Computed values

## Cd3Hf2O7 (space group Cmc21)
an optimally tuned hybrid (PBE-based, with a spin-orbit correction) results
theoretical excess of the least direct gap over the band gap, by the optimally tuned hybrid: 0.00 eV

## monoclinic Pb4SiS6 (space group Cc)
an optimally tuned hybrid (PBE-based, with a spin-orbit correction) results
theoretical excess of the least direct gap over the band gap, by the optimally tuned hybrid: 0.23 eV

## Y3CuSiSe7 (space group P63)
an optimally tuned hybrid (PBE-based, with a spin-orbit correction) results
theoretical excess of the least direct gap over the band gap, by the optimally tuned hybrid: 0.28 eV

## BeSnAsP (space group Cc)
an optimally tuned hybrid (PBE-based, with a spin-orbit correction) results
theoretical excess of the least direct gap over the band gap, by the optimally tuned hybrid: 0.16 eV

## Mg2GeSiN4 (space group Pmn21)
an optimally tuned hybrid (PBE-based, with a spin-orbit correction) results
theoretical excess of the least direct gap over the band gap, by the optimally tuned hybrid: 0.00 eV

## tetragonal ordered In0.5Al0.5P (space group P-4m2)
an optimally tuned hybrid (PBE-based, with a spin-orbit correction) results
theoretical excess of the least direct gap over the band gap, by the optimally tuned hybrid: 0.23 eV

## BaCuScS3 (space group Cmcm)
an optimally tuned hybrid (PBE-based, with a spin-orbit correction) results
theoretical excess of the least direct gap over the band gap, by the optimally tuned hybrid: 0.24 eV

## tetragonal BeZnSe2 (space group I-42d)
an optimally tuned hybrid (PBE-based, with a spin-orbit correction) results
theoretical excess of the least direct gap over the band gap, by the optimally tuned hybrid: 0.00 eV

## 2H-silicon carbide (space group P6_3mc)
an optimally tuned hybrid (PBE-based) results
theoretical excess of the least direct gap over the band gap, by the optimally tuned hybrid: 1.90 eV
tuned share of exact exchange at short range: 24.9 %
spread of the Wannier function that it's tuned on: 2.05 Å²

## triclinic Ta2Bi4O11 (space group P-1)
an optimally tuned hybrid (PBE-based, with a spin-orbit correction) results
theoretical excess of the least direct gap over the band gap, by the optimally tuned hybrid: 0.04 eV

## tetragonal AlIn2P3 (space group I-4m2)
an optimally tuned hybrid (PBE-based, with a spin-orbit correction) results
theoretical excess of the least direct gap over the band gap, by the optimally tuned hybrid: 0.00 eV

## tetragonal GaNdBaO4 (space group I4mm)
an optimally tuned hybrid (PBE-based) results
remark: 4f levels left out
theoretical excess of the least direct gap over the band gap, by the optimally tuned hybrid: 0.12 eV
tuned share of exact exchange at short range: 22.6 %
spread of the Wannier function that it's tuned on: 1.71 Å²

## AgAl3As2Te2 (space group P-4m2)
an optimally tuned hybrid (PBE-based, with a spin-orbit correction) results
theoretical excess of the least direct gap over the band gap, by the optimally tuned hybrid: 0.04 eV

## tetragonal ordered Ga0.75Al0.25P (space group I-42m)
an optimally tuned hybrid (PBE-based, with a spin-orbit correction) results
theoretical excess of the least direct gap over the band gap, by the optimally tuned hybrid: 0.02 eV

## tetragonal zirconium orthosilicate (space group I4_1/amd)
an optimally tuned hybrid (PBE-based, with a spin-orbit correction) results
theoretical excess of the least direct gap over the band gap, by the optimally tuned hybrid: 0.32 eV

## rhombohedral ScKO2 (space group R-3m)
an optimally tuned hybrid (PBE-based) results
theoretical excess of the least direct gap over the band gap, by the optimally tuned hybrid: 0.55 eV
tuned share of exact exchange at short range: 26.6 %
spread of the Wannier function that it's tuned on: 1.16 Å²